[DFT-HSE06] BaB2ZrO6 (R-3): computed smallest valence-to-conduction band gap at the same k-point = 6.170 eV
[DFT-PBEsol] HfVCSi (Pmn21): E_form = -0.46 eV per atom
[DFT-HSE06] WPt2S2Se4 (P3m1) (remark: doubtful: it includes the strain energy of another functional's geometry): E_form = -0.37 eV per atom
[PET-OMAD-S (machine-learned potential)] CdZn3Se3Te (Cm): Debye temperature from elastic constants = 227.6 K